DFT results

tetragonal Mg₉AgIn₂ in P4/mmm
functional: AM05
N(E) within ~0.4 eV of EF: 0.414 states/eV per atom

hexagonal Hf₂Zr₇ in P6̄2m
functional: DFT-HSE06
N(E) within ~0.4 eV of EF: 0.801 states/eV per atom